Mo(NtBu)2(NMe2)2 adsorbed on Mo(110), with half a layer of O in threefold hollows (2×1), coverage 0.55 per nm², intact | r²SCAN+rVV10 (remark: not checked against measurements) | adsorption energy (negative if bound): -2.57 eV